Q: What does r2SCAN give for MgPdAu4 [C2/m]?
A: The K0 is 141 GPa.

Task: estimate the r2SCAN result for betaII-Li2FeSiO4.
Answer: enthalpy of formation -2.38 eV per atom

Task: estimate the HSE06, on the structure from r2SCAN, of the electrons alone, at long wavelengths result for Ba5O(AsO4)3 [P6_3/m].
Answer: birefringence magnitude 0.012 and refractive index n 1.692

Task: estimate the r2SCAN result for strontium molybdenum oxide (Sr3MoO6) [Cmc2_1] (spin-restricted).
Answer: volume per atom 18.2 Å^3/atom